Computed values

Crystal, Symmetry, System, Functional, Remark, Result, measured
orthorhombic Pd₅Mn, Amm2, -, SCAN+rVV10, -, density of states within about 0.4 eV of the Fermi level 1.143 states/eV per atom; largest spin moment on one atom 4.145 μB, -
NbWSSe3, Pmn21, "Cl substituting for S, 1 in 4", OFR2, -, density of states within about 0.4 eV of the Fermi level 0.382 states/eV per atom, -
Ti3TaNb2Ru6, P-3m1, "neutral Ru vacancy (next to 4 Nb and 4 Ti), 36-atom cell", HSE12s, -, density of states within about 0.4 eV of the Fermi level 0.415 states/eV per atom, -
corundum-type V₂O₃, R3̄c, -, MVS, -, density of states within about 0.4 eV of the Fermi level 0.654 states/eV per atom; spin polarisation near the Fermi level 97.02 %; largest spin moment on one atom 1.852 μB, ordered moment = 1.2 μB (for V)
monoclinic Ti₆C₂NO₃, C2/m, "V(O)[0] (site 2 of 2), 36-atom supercell", HSE06, -, density of states within about 0.4 eV of the Fermi level 0.336 states/eV per atom, -
orthorhombic Al₄Pt₂TaTi, Pmm2, -, r2SCAN+D3(BJ)-ATM, -, density of states within about 0.4 eV of the Fermi level 0.592 states/eV per atom, -
monoclinic Ga₃Y₅, C2/m, "V(Y)[0] (site 3 of 4), 32-atom supercell", LDA, -, density of states within about 0.4 eV of the Fermi level 1.049 states/eV per atom, -
orthorhombic SnIrY, Pnma, "Cu(Ir), 1 in every 8 substituted", r2SCAN, -, density of states within about 0.4 eV of the Fermi level 0.535 states/eV per atom, -
orthorhombic Al₃Ni, Pmmm, "Ga(Al) (next to 10 Al and 2 Ni), 1 in every 24 substituted", optB88-vdW, -, density of states within about 0.4 eV of the Fermi level 0.375 states/eV per atom, -
monoclinic TlAgS₂, C2/m, -, r2SCAN-L, -, density of states within about 0.4 eV of the Fermi level 0.449 states/eV per atom, -
tetragonal InY₂CaN, P4/mmm, "Hf(Ca), 16.7% Hf doping", TASK, -, density of states within about 0.4 eV of the Fermi level 0.242 states/eV per atom, -
rhombohedral Pd₈MgCa₃, R3m, -, mBEEF, -, density of states within about 0.4 eV of the Fermi level 0.566 states/eV per atom, -
MgRuRhSi, F-43m, "Sn substituting for Si, 1 in 8", rev-vdW-DF2, -, density of states within about 0.4 eV of the Fermi level 0.390 states/eV per atom, -
tetragonal Pd₄LaCa₃, P4/mmm, "Mg(Ca) (next to 6 Ca and 8 Pd), 1 in every 12 substituted", r2SCAN+SOC, doubtful, density of states within about 0.4 eV of the Fermi level 0.370 states/eV per atom, -
rhombohedral Hf₂MgC, R3̄m, "B(C), 1 in every 13 substituted", r2SCAN, -, density of states within about 0.4 eV of the Fermi level 0.411 states/eV per atom, -
monoclinic ZrHf₆C₃N₄, C2/m, "V(C)[0] (site 1 of 2), 42-atom supercell", optB88-vdW, -, density of states within about 0.4 eV of the Fermi level 0.231 states/eV per atom, -
rhombohedral MnTi₄Se₈, R3̄m, -, AM05, -, density of states within about 0.4 eV of the Fermi level 0.547 states/eV per atom; spin polarisation near the Fermi level 1.74 %; largest spin moment on one atom 3.966 μB, -
trigonal Al₆IrSi₂, P31m, "Ru(Ir), 1 in every 6 substituted", r2SCAN, doubtful, density of states within about 0.4 eV of the Fermi level 0.238 states/eV per atom, -
triclinic Pt₃Hf₂Se₅Te₅, P1, -, rVV10, -, density of states within about 0.4 eV of the Fermi level 0.340 states/eV per atom, -
monoclinic Zr₄Hf₃N₇, C2/m, "Hᵢ[0], 42-atom supercell", PBEsol, -, density of states within about 0.4 eV of the Fermi level 0.307 states/eV per atom, -
AuAl, P-6m2, "In substituting for Al, 8.33% In", rev-vdW-DF2, -, density of states within about 0.4 eV of the Fermi level 0.276 states/eV per atom, -
orthorhombic PbSn₂InCo₂, Cmmm, -, r2SCAN+rVV10, -, density of states within about 0.4 eV of the Fermi level 0.659 states/eV per atom; energy of mixing from CoInSn and CoSnPb in the P4/mbm structure 6.889 meV/atom, -
trigonal Bi₂Pt, P3̄m1, -, PBEsol, -, density of states within about 0.4 eV of the Fermi level 0.567 states/eV per atom, -
cubic TaTi₃N, Pm3̄m, "S(N), 1 in every 8 substituted", r2SCAN-L, -, density of states within about 0.4 eV of the Fermi level 0.652 states/eV per atom, -